With LDA (VWN), we obtain for PtSeTe in #156 (pressure: 2 GPa) an electronic density of states at the Fermi level N(EF) of 0.357 states/eV per atom.